Simulation summary

crystal	symmetry	case	functional	remark	result	experiment
AgCd3PdP3O12	C2/c	(110) slab	r2SCAN+rVV10	-	surface energy 0.85 J/m²	-
NaSiB3	R-3m	-	r2SCAN	-	bulk modulus 112 GPa	-
indium trifluoride (InF3)	R-3c	-	r2SCAN	-	formation energy -2.80 eV per atom	formation enthalpy -3.081 eV/atom
Ag8SrBa3Si4S16	P-42m	(103) slab	r2SCAN+rVV10	-	surface energy 0.70 J/m²	-
OsCr7Pb8O32	P1	-	G0W0 with spin-orbit coupling	-	calculated band gap 1.40 eV	-
Zr3As	Cmcm	(131) surface	r2SCAN	-	work function 3.51 eV	-
HfZn	Cmcm	-	PBEsol	-	formation energy -0.19 eV per atom	-
Sn3WSe5	Pc	-	the study of doping limits (r2SCAN+rVV10, against HSE06's band edges)	-	p-type doping limit above the valence-band top -0.11 eV; n-type doping limit below the conduction-band bottom 0.25 eV	-
HfCuCsSe3	Cmcm	-	r2SCAN	-	volume 26.8 Å³ per atom	-
CdAgLiSiS4	I-4	element: Ag	r2SCAN, initial state alone	-	mean initial-state estimate of the Ag 3d5/2 binding energy 366.03 eV; range of the initial-state estimates of Ag 3d5/2 over the sites 0.00 eV	-
TlAl2N2	P3m1	-	r2SCAN	-	shear modulus 34 GPa; Young's modulus 89 GPa	-
H-type lanthanum pyrosilicate	-	neutral Si monovacancy	r2SCAN	-	change of the net moment by a vacancy 0.00 μB	-
Mg2Nb5Ir5Zn3Sb2	Imm2	-	r2SCAN	-	volume 17.5 Å³ per atom	-
CdMg3Se4	P-43m	(331) slab	r2SCAN+rVV10	-	surface energy 0.74 J/m²	-
Cd2MgO3	Cmc21	(100) slab	r2SCAN	-	ionization energy 6.01 eV	-
MgPb2CaTe2O12	Cmm2	(100) slab	band alignment in G0W0 (on r2SCAN's bands)	-	ionisation energy by G0W0 8.84 eV; electron affinity by G0W0 at the most stable face 6.74 eV	-
AcRaS2	Fd-3m	(100) slab	r2SCAN	-	surface energy 0.49 J/m²	-
TaBiCaSrO6	P21	-	r2SCAN	-	bulk modulus 123 GPa	-
TiCoGe2	Pbam	-	r2SCAN	-	volume 13.9 Å³ per atom	-
MgTlI3	Pnma	-	r2SCAN	-	bulk modulus 17 GPa	-
KAlSi2S6	I4/mcm	-	r2SCAN+rVV10	-	density 2.04 g/cm³; energy above competing phases 15 meV/atom; cohesive energy 4.36 eV/atom	-
Zr8CsTe9	P-6m2	-	r2SCAN	the magnetic order is undecided	magnetic moment 0.00 μB per atom	-
Pd7RuSi4	P-43m	-	r2SCAN	-	calculated band gap 0.00 eV	-
Na15CuSi16O16N16	P1	-	r2SCAN	-	volume 11.5 Å³ per atom	-